Simulation summary

compound	system	method	remark	result
SiCl<sub>2</sub>F<sub>2</sub> adsorbed on Ni-terminated δ-Ni<sub>2</sub>Si(100) (axes b < a < c)	-	rev-vdW-DF2	-	shortest bond from adsorbate Cl to surface Ni 2.37 Å; longest F-Si bond length within the adsorbate 1.58 Å; Si-Cl bond length within the adsorbate 2.05 Å
BCl<sub>2</sub>/Ni(111)	-	rev-vdW-DF2	-	shortest bond from adsorbate Cl to surface Ni 2.51 Å; shortest bond from adsorbate B to surface Ni 1.98 Å; Cl-B bond length within the adsorbate 1.84 Å
SnCl<sub>4</sub>/NiSi(010), clean surface, Pnma setting (b shortest)	molecular adsorption, coverage 0.89 nm⁻²	rev-vdW-DF2	may include a relaxation of the slab itself; partly dissociated, with a bond stretched by over 18%; the thin slab distorts; the surface is metastable, as it has a lower form; at best metastable, as a reacted form is lower in r2SCAN+rVV10	shortest bond from adsorbate Cl to surface Ni 2.33 Å